| Compound | Case | Theory | Remark | Result |
|---|---|---|---|---|
| monoclinic HfO2(010) between W(110) electrodes | O atom (bonded to 1 Si at 1.86 Å and 3 W at 2.09 to 2.31 Å; bonded to the added Si; 1.4 Å outside the electrode's outer plane) at Si on Hf's site (2.8 Å into the monoclinic HfO2(010) from the electrode's outer plane) in a stack | r²SCAN ΔSCF | atoms' shifts narrowly missed their lab check; one small model of the interface; includes a wider rearrangement of the stack; atoms move off their sites; the shift's zero is unsure by a few tenths of an eV | O 1s XPS chemical shift relative to the average binding energy 3–5.5 Å from the metal electrode in defect-free monoclinic HfO₂(010) 0.24 eV |
| a-In-Ga-O (cation ratio In:Ga = 3:1) | O atom (bonded to 2 In and 1 Ga; 3.61 Å from the defect) at interstitial H (charge -1; as a hydroxyl; nearest metals Ga at 2.3 Å, In at 2.7 Å, In at 2.8 Å, In at 2.9 Å and In at 3.1 Å) | LAK on r²SCAN geometries | such values missed their lab check; a learned potential made the glass; metals trap two of the electrons, and in HSE06 such forms are almost never as stable as charge +1; includes a lasting rearrangement of the glass | C_Q(¹⁷O) 4.39 MHz |